Simulation summary

Calculations on a sheet of GeTiO3 with DFT (PBEsol) yield a length of lattice vector a of 4.988 angstrom and a distance between the outermost atomic planes of 4.066 angstrom.
With PBE+D3(BJ), we obtain for ordered PtS₀.₂₅Se₀.₇₅Te [#156] an electronic density of states near the Fermi level (within about 0.4 eV) of 0.352 states/eV per atom.
Calculations on Ga_{Zn} in ZnMg₂O₃ [#71] (1/5 substitution) with DFT (PBE) yield a calculated largest spacing between adjacent energy levels near the Fermi level of 2.341 eV and a calculated energy separation between the highest filled and lowest empty states of 0.000 eV.
With DFT (PBE), we obtain for a LiP₅(100) slab [#33] (t_film = 5.3 Å) an average nearest-neighbor distance of 2.274 angstrom, a film thickness t from the outermost nuclear positions of 3.804 angstrom and a shortest interatomic contact of 2.206 angstrom.